formula; space group; case; theory; remark; result
SiC; F-43m; P on C's site at the Si core of the 90° Shockley partial, Burgers vector 1/6⟨112⟩, line along ⟨110⟩, glide plane (111), core structure: glide set, with the double-period reconstruction, one defect per 12.3 Å of line; r²SCAN; this method missed its lab check in Si; "Eb to the dislocation (Eb > 0 attractive), EF − E_VBM = 0.52 eV 1.60 eV; Eb to the dislocation (Eb > 0 attractive), EF − E_VBM = 1.72 eV 1.60 eV"
Si; Fd-3m; interstitial He at the 90° Shockley partial, Burgers vector 1/6⟨112⟩, line along ⟨110⟩, glide plane (111), core structure: glide set, with the double-period reconstruction, one defect per 15.4 Å of line; dielectric-dependent r²SCAN hybrid on r²SCAN geometries; the same calculation in r2SCAN missed its lab check; dislocation binding energy of the defect with charge 0, positive if attractive 0.56 eV
InP; F-43m; germanium on the indium sublattice at the P-core 90° Shockley partial dislocation, Burgers vector 1/6⟨112⟩, line along ⟨110⟩, glide plane (111), core structure: glide set, with the double-period reconstruction, one defect per 16.7 Å of line; HSE06 on r²SCAN geometries; "the same calculation in r2SCAN missed its lab check in Si; includes the potential of a charged line, which depends on the cell"; "Eb to the dislocation (Eb > 0 attractive), EF − E_VBM = 0.55 eV 0.18 eV; Eb to the dislocation (Eb > 0 attractive), EF − E_VBM = 1.35 eV 0.70 eV"
AsGa; F-43m; vacancy on the As sublattice at the Ga core of the Lomer edge dislocation, Burgers vector 1/2⟨110⟩, line along ⟨110⟩, glide plane (001), core structure: 5/7 ring, one defect per 16.0 Å of line; dielectric-dependent r²SCAN hybrid on r²SCAN geometries; "the same calculation in r2SCAN missed its lab check in Si; may be much too strong, as the cell's other dislocations add to the shear; includes the potential of a charged line, which depends on the cell; the crystal between the cell's cores is strongly sheared"; dislocation binding energy of the defect with charge +1, positive if attractive 2.33 eV